First-principles data

compound; case; theory; remark; O 1s binding energy shift in the initial-state approximation, relative to the O mean in the pristine film [eV]; initial-state O 1s core-level shift (CLS) from the same atom's binding energy in the pristine structure [eV]
InGaZnO₄ with an amorphous structure; "O atom (bonded to 2 In, 1 Ga and 1 Zn; 2.65 Å from the defect) at interstitial H (charge +1; as a hydroxyl; nearest metals Zn at 2.5 Å, Zn at 2.5 Å, In at 2.6 Å, In at 2.8 Å and In at 3.1 Å)"; DFT (r2SCAN); "not checked against measurements; a learned potential made the glass; includes a lasting rearrangement of the glass; without the cell's charged background, about 0.2 eV higher per unit of positive charge; with the core hole its sign may differ"; 0.24; 0.05